crystal, case, theory, shortest bond length from Zr to the ligand's carboxyl O [Å], longest bond length from Zr to the ligand's carboxyl O [Å], bond length from Zr to the ligand's amine N [Å], shortest bond length from Zr to hydroxide [Å], longest bond length from Zr to hydroxide [Å], shortest bond length from Zr to water [Å]
aqueous [Zr(C4H5NO4)(OH)2(H2O)2] complex, "pentagonal bipyramidal, singlet, ligand bound by 1 amine N and 2 carboxyl O; ligand, in any protonation state: iminodiacetate", B3LYP-D4/C-PCM with no outer waters, 2.178, 2.197, 2.399, 1.980, 2.040, 2.315